Crystal; System; Theory; Remark; Result
amorphous In-Zn oxide (In:Zn = 1:2); "Zn atom (bonded to 4 O; 3.26 Å from the defect) at an O vacancy (charge 0; the missing O was bonded to 2 In and 2 Zn; nearest metals Zn at 2.1 Å, Zn at 2.2 Å, In at 2.3 Å, In at 2.6 Å and Zn at 3.3 Å)"; LAK on r²SCAN geometries; "such values missed their lab check; a learned potential made the glass"; ⁶⁷Zn quadrupolar coupling constant C_Q 29.3 MHz
amorphous In-Zn oxide (In:Zn = 2:1); Zn atom (bonded to 4 O at 1.90 to 2.02 Å) (the higher in coupling of 2 such), defect-free, quenched sample 8; r²SCAN with semicore states; "such values missed their lab check; a learned potential made the glass"; ⁶⁷Zn quadrupolar coupling constant C_Q 20.6 MHz
amorphous 5:1:6 indium-gallium-zinc oxide; "Zn atom (bonded to 4 O; 3.41 Å from the defect) at an O vacancy (charge +2; the missing O was bonded to 3 In and 1 Ga; nearest metals In at 2.4 Å, In at 2.5 Å, Ga at 2.6 Å, In at 2.8 Å and Zn at 3.4 Å)"; r²SCAN; "such values missed their lab check; a learned potential made the glass"; "⁶⁷Zn quadrupolar coupling constant C_Q 16.9 MHz; quadrupolar asymmetry parameter ηQ 0.01"
a-In-Zn-O (cation ratio In:Zn = 1:3); "Zn atom (neighbours O at 1.95, 1.97 and 1.97 Å; H at 1.70 Å; nearest metal Zn at 2.66 Å; 1.7 Å from the defect) at an O vacancy with one H 2.4 Å away (charge -1; as H on metal; the missing O was bonded to 1 In and 3 Zn; the metals nearest to the vacant site are In at 1.7 Å, Zn at 1.8 Å, Zn at 2.0 Å, Zn at 2.3 Å and In at 3.3 Å)"; LAK on r²SCAN geometries; "such values missed their lab check; a learned potential made the glass; it may ionize in a larger cell; metals trap two of the electrons, and in HSE06 such forms are almost never as stable as charge +1; the sign means little, as η is near 1"; "⁶⁷Zn quadrupolar coupling constant C_Q -14.1 MHz; quadrupolar asymmetry parameter ηQ 0.88"
a-Ga-Zn-O (cation ratio Ga:Zn = 1:1); Zn atom (bonded to 4 O at 1.97 to 2.20 Å), defect-free, quenched sample 7; LAK on r²SCAN geometries; "such values missed their lab check; a learned potential made the glass"; ⁶⁷Zn quadrupolar coupling constant C_Q 36.9 MHz
amorphous 1:3:6 indium-gallium-zinc oxide; "Zn atom (bonded to 4 O; 3.67 Å from the defect) at an O vacancy (charge +2; the missing O was bonded to 1 Ga and 3 Zn; nearest metals Zn at 2.2 Å, Ga at 2.3 Å, Zn at 2.5 Å, Zn at 2.6 Å and Ga at 3.1 Å)"; HSE06 on r²SCAN geometries; "such values missed their lab check; a learned potential made the glass; includes a lasting rearrangement of the glass"; ⁶⁷Zn quadrupolar coupling constant C_Q 21.4 MHz
amorphous Ga-Zn oxide (Ga:Zn = 1:2); "Zn atom (bonded to 4 O; 3.90 Å from the defect) at interstitial H (charge -1; as a hydroxyl; nearest metals Zn at 2.5 Å, Ga at 2.5 Å, Zn at 2.6 Å, Zn at 2.7 Å and Zn at 3.0 Å)"; HSE06 on r²SCAN geometries; "such values missed their lab check; a learned potential made the glass; metals trap two of the electrons, and in HSE06 such forms are almost never as stable as charge +1; includes a lasting rearrangement of the glass"; ⁶⁷Zn quadrupolar coupling constant C_Q 29.5 MHz
amorphous 3:2:1 indium-gallium-zinc oxide; "Zn atom (bonded to 4 O; 3.80 Å from the defect) at an O vacancy (charge 0; the missing O was bonded to 1 In, 1 Ga and 1 Zn; nearest metals Zn at 1.5 Å, Ga at 1.7 Å, In at 2.5 Å, In at 3.1 Å and Ga at 3.4 Å)"; LAK on r²SCAN geometries; "such values missed their lab check; a learned potential made the glass"; ⁶⁷Zn quadrupolar coupling constant C_Q 19.3 MHz
amorphous 1:1:4 indium-gallium-zinc oxide; "Zn atom (bonded to 4 O; 3.49 Å from the defect) at an O vacancy holding one H (charge +1; as H on metal; the missing O was bonded to 2 Ga and 2 Zn; nearest metals Ga at 1.8 Å, Ga at 1.9 Å, Zn at 2.5 Å, Zn at 2.7 Å and Zn at 3.3 Å)"; LAK on r²SCAN geometries; "such values missed their lab check; a learned potential made the glass; includes a lasting rearrangement of the glass"; ⁶⁷Zn quadrupolar coupling constant C_Q 14.4 MHz
a-In-Zn-O (cation ratio In:Zn = 1:5); "Zn atom (neighbours O at 1.97, 1.98 and 1.99 Å; H at 1.66 Å; nearest metal Zn at 2.80 Å; 1.66 Å from the defect) at interstitial H (charge -1; as H on metal; nearest metals Zn at 1.7 Å, Zn at 1.7 Å, Zn at 2.9 Å, Zn at 3.1 Å and Zn at 3.2 Å)"; r²SCAN; "such values missed their lab check; a learned potential made the glass; usually not the lowest form at this charge"; "⁶⁷Zn quadrupolar coupling constant C_Q 12.1 MHz; quadrupolar asymmetry parameter ηQ 0.46"
amorphous 2:1:3 indium-gallium-zinc oxide; "Zn atom (bonded to 4 O; to 5 O without the defect; 2.57 Å from the defect) at an O vacancy (charge +2; the missing O was bonded to 1 In and 3 Zn; nearest metals Zn at 1.9 Å, Zn at 2.1 Å, In at 2.5 Å, Zn at 2.6 Å and Zn at 3.1 Å)"; r²SCAN; "such values missed their lab check; a learned potential made the glass"; "⁶⁷Zn quadrupolar coupling constant C_Q 18.5 MHz; quadrupolar asymmetry parameter ηQ 0.77"
amorphous 2:1:2 indium-gallium-zinc oxide; "Zn atom (bonded to 3 O; to 4 O without the defect; 1.77 Å from the defect) at an O vacancy with one H 3.5 Å away (charge -1; as H on metal; the missing O was bonded to 2 In and 1 Zn; the metals nearest to the vacant site are In at 1.6 Å, Zn at 1.7 Å, Zn at 1.8 Å, In at 3.6 Å and Zn at 4.0 Å)"; LAK on r²SCAN geometries; "such values missed their lab check; a learned potential made the glass; metals trap two of the electrons, and in HSE06 such forms are almost never as stable as charge +1"; ⁶⁷Zn quadrupolar coupling constant C_Q 10.9 MHz